DFT results

crystal; case; method; remark; initial-state La 3d core-level binding energy shift relative to the pristine crystal, averaged over 2 atoms at 3.3 Å from the defect center (lower value of 2 inequivalent site types at that distance) [eV]; initial-state La 3d core-level binding energy shift relative to the pristine crystal, averaged over 2 atoms at 3.3 Å from the defect center (higher value of 2 inequivalent site types at that distance) [eV]; initial-state La 3d core-level binding energy shift relative to the pristine crystal for an atom 3.9 Å from the defect center [eV]; La 3d binding energy shift from the defect-free crystal in the initial-state approximation, for one atom 4.0 Å from the defect centre (lower value of 2 site types at this distance) [eV]; initial-state ΔE_B(La 3d) w.r.t. perfect crystal (one atom at r = 4.0 Å from defect center, higher-valued of 2 site types at this r) [eV]
hexagonal lanthanum oxide; Si-on-La substitution (SiLa), charge state -1; DFT-r2SCAN; such values missed their lab check, which had only other elements; -0.11; 0.01; 0.09; 0.03; 0.20